Computed values

compound; symmetry; method; calculated least direct gap [eV]; calculated band gap with spin-orbit coupling [eV]; calculated least direct gap with spin-orbit coupling [eV]
Al2MgTe4; No. 121; HSE06; 2.29; 2.02; 2.02